Simulation summary

We ran r2SCANh on MgTiO2 (magnesium titanium oxide) (R3m) and found that its calculated band-gap energy is 1.6 eV.